Computed values

a search for surface states (r2SCAN) predicts that In4(P2O7)3 (space group C2) has a computed energy range of the band gap covered by surface states of 2.12 eV, a computed band gap narrowing due to occupied surface states of 1.42 eV and a computed energy depth to which empty surface states extend into the bandgap of 0.70 eV. a search for surface states (r2SCAN) gives monoclinic Cu₂MgBeAl₂Te₄Se₂ (space group P2) (remark: may differ on a face or cut of like energy) a computed energy range of the band gap covered by surface states of 0.07 eV, a computed band gap narrowing due to occupied surface states of 0.00 eV and a computed energy depth to which empty surface states extend into the bandgap of 0.07 eV. a search for surface states (r2SCAN) gives orthorhombic ZnGa₂P₂S (space group Pmn2₁) a computed energy range of the band gap covered by surface states of 0.07 eV, a computed band gap narrowing due to occupied surface states of 0.00 eV and a computed energy depth to which empty surface states extend into the bandgap of 0.07 eV. a search for surface states (r2SCAN) predicts that orthorhombic Al₄Ge₃O₁₂ (space group P2₁2₁2) (remark: may differ on a face or cut of like energy) has a computed energy range of the band gap covered by surface states of 0.22 eV, a computed band gap narrowing due to occupied surface states of 0.21 eV and a computed energy depth to which empty surface states extend into the bandgap of 0.01 eV. a search for surface states (r2SCAN+rVV10) predicts that Mg2TeSe (space group P-4m2) (remark: may differ on a face or cut of like energy) has a computed energy range of the band gap covered by surface states of 0.22 eV, a computed band gap narrowing due to occupied surface states of 0.22 eV and a computed energy depth to which empty surface states extend into the bandgap of 0.00 eV. a search for surface states (r2SCAN) gives trigonal MgBe₂N₂ (space group P-3m1) a computed energy range of the band gap covered by surface states of 1.66 eV, a computed band gap narrowing due to occupied surface states of 0.00 eV and a computed energy depth to which empty surface states extend into the bandgap of 1.66 eV. a search for surface states (r2SCAN) gives SrSiO2(OH)2 (space group Fdd2) (remark: a learned potential puts a cut that couldn't be used 0.06 J/m² lower) a computed energy range of the band gap covered by surface states of 0.65 eV, a computed band gap narrowing due to occupied surface states of 0.33 eV and a computed energy depth to which empty surface states extend into the bandgap of 0.31 eV. a search for surface states (r2SCAN) predicts that Ga2Te3 (space group Cc) has a computed energy range of the band gap covered by surface states of 0.19 eV, a computed band gap narrowing due to occupied surface states of 0.00 eV and a computed energy depth to which empty surface states extend into the bandgap of 0.19 eV. a search for surface states (r2SCAN) predicts that tetragonal Ca₄CdO₅ (space group I4/m) (face: (3 1 0)) has a computed energy range of the band gap covered by surface states of 0.51 eV, a computed band gap narrowing due to occupied surface states of 0.16 eV and a computed energy depth to which empty surface states extend into the bandgap of 0.35 eV. a search for surface states (r2SCAN+rVV10) predicts that rhombohedral In₃AsSe₃ (space group R3m) (remark: a learned potential puts a cut that couldn't be used 0.09 J/m² lower) has a computed energy range of the band gap covered by surface states of 1.04 eV, a computed band gap narrowing due to occupied surface states of 1.08 eV and a computed energy depth to which empty surface states extend into the bandgap of 0.00 eV. a search for surface states (r2SCAN) gives zinc-blende AlP a computed energy range of the band gap covered by surface states of 0.41 eV, a computed band gap narrowing due to occupied surface states of 0.00 eV and a computed energy depth to which empty surface states extend into the bandgap of 0.41 eV. a search for surface states (r2SCAN) predicts that orthorhombic Be₄TeSe₃ (space group Pmn2₁) (face: (1 0 0), atoms: as cut) has a computed energy range of the band gap covered by surface states of 0.81 eV, a computed band gap narrowing due to occupied surface states of 0.00 eV and a computed energy depth to which empty surface states extend into the bandgap of 0.81 eV.